Simulation summary

rev-vdW-DF2 run on ScCl3* dissociation to ScCl2* and Cl* on the Al/Sc-terminated Al3Sc(111) surface at a preadsorbed C2H5 coverage of 5.2 nm⁻², in-plane cell area 1.16 nm² (remark: the saddle has no imaginary mode on a rigid slab; the layer rearranges into a higher form than its reference, and a lower one may exist; getting through the layer probably has a higher barrier) finished: Sc–Cl distance in the transition state, breaking bond = 4.47 angstrom, q_Bader(ads) at the TS = -0.39 e, zero-point energy correction to the forward activation energy = 0.00 eV